Computed values

Formula & Symmetry & Case & Functional & Remark & Defect formation energy [eV] \\
\hline
monoclinic ordered PtNi$_3$Ge$_{1.5}$Si$_{2.5}$ & Pm & V$_\text{Ni}^{0}$ defect (site 4 of 6), 32 atoms per supercell, pure elements as reference & PBEsol & - & 1.9 \\
tetragonal ordered In$_{0.5}$Al$_{0.5}$Sb & P-4m2 & V$_\text{Sb}^{0}$ defect (next to 4 Al), 32 atoms per supercell, pure elements as reference & AM05 & doubtful: it includes the strain energy of another functional's geometry & 3.5 \\
K3H2F & I4/mmm & neutral H vacancy, 30-atom cell, from the pure elements & MACE-MPA-0 (machine-learned potential) & - & 1.0 \\
Al & P31m & neutral Al vacancy (site 1 of 4), 54-atom cell, from the pure elements & mBEEF & - & 0.6 \\
monoclinic ordered Ga$_{0.75}$Al$_{1.25}$NP & Pm & V$_\text{Ga}^{0}$ defect (next to 3 N), 32 atoms per supercell, pure elements as reference & r2SCAN+D3(BJ) & doubtful: it includes the strain energy of another functional's geometry & 4.2 \\
tetragonal Zr$_4$PtSi (zirconium platinum silicide) & P4/mcc & Pt$_\text{Zr}^{0}$ defect, 24 atoms per supercell, pure elements as reference & PBEsol & - & -0.4 \\
La2MnPt9 & P4/mmm & neutral Pt vacancy (site 2 of 4), 24-atom cell, from the pure elements & SevenNet-l3i5 (machine-learned potential) & - & 0.5 \\
Hf6Ir5Rh & P-1 & neutral Hf interstitial, 24-atom cell, from the pure elements & PET-OMat-S (machine-learned potential) & - & 5.1 \\
Ge7S2Se2Te3 & Cm & neutral Ge-on-Te antisite (site 2 of 3), 56-atom cell, from the pure elements & LDA & - & 1.4 \\
tetragonal ZnMnAsO & P4/nmm & O$_\text{i}^{0}$ defect, 32 atoms per supercell, pure elements as reference & PBEsol & doubtful & -0.7 \\
orthorhombic CsK$_2$CdF$_5$ (cesium potassium cadmium fluoride) & Immm & V$_\text{Cd}^{0}$ defect, 36 atoms per supercell, pure elements as reference & r²SCAN & - & 8.4 \\
rhombohedral Ga$_4$Al$_3$As$_7$ (gallium aluminum arsenide) & R3 & Ga$_\text{As}^{0}$ defect (next to 2 Al and 2 Ga), 56 atoms per supercell, pure elements as reference & HSE06 & doubtful: it includes the strain energy of another functional's geometry & 3.5 \\